Calculated properties

crystal, symmetry, method, remark, calculated band gap [eV]
TcCoAcO6, #149, HSE06, -, 1.85
NdDy2In3Se6, C2/m, r2SCAN+rVV10, 4f levels left out, 0.77